Computed values

Formula & Space group & System & Method & Lowest optical-branch frequency at the BZ center (negative for an imaginary mode) [cm⁻¹] \\
\hline
ZrCu4Al8 & I4/mmm & - & PET-OMat-S (machine-learned potential) & 66.04 \\
Mn2AlAu & P4/mmm & - & PET-OMat-S (machine-learned potential) & 132.1 \\
Ta2Mo9 & C2/m & - & EAM (force field) & 100.9 \\
AuNa2AsS4 & Pmn2_1 & - & PET-OMat-S (machine-learned potential) & 31.24 \\
V2Al5Fe & Cmmm & - & MACE-MPA-0 (machine-learned potential) & 73.12 \\
Fe2AgAl3 & P4/mmm & - & GGA-PBEsol & 82.23 \\
neptunium (Np) & P4/nmm & (001) biaxial strain, ε = +1.2% & r2SCAN meta-GGA & 81.79 \\
Au2CuIn & I4/mmm & - & GGA-PBEsol & 66.06 \\